rev-vdW-DF2 predicts that the reaction Ru(EtCp)2* → Ru(cyclo[C(CHCH3)CHCHCHCH])(EtCp)* + H* on Ru(0001) precovered with 5.0 O per nm² (1.59 nm² surface supercell) (remark: this method missed its lab check on clean surfaces' barriers; the barrier may be too high, as the path starts above the reactants' lowest state; any barrier to entering the layer is left out) has an E_TS relative to the gas-phase reactant of -0.78 eV. optB88-vdW//rev-vdW-DF2 predicts that MoOCl4* → MoCl4* + O* on Mo(110) already carrying 5.3 × 10¹⁴ Cl adatoms/cm² (1.12 nm² surface supercell) (remark: the same calculation in rev-vdW-DF2 missed its lab check on clean surfaces' barriers; the saddle has no imaginary mode on a rigid slab; the layer rearranges into a higher form than its reference, and a lower one may exist; the barrier may be too low, as DFT didn't follow the whole path) has an E_TS relative to the gas-phase reactant of -4.03 eV and a transition-state destabilisation relative to the clean surface, both energies referenced to the gas (positive = less stable) of 1.83 eV.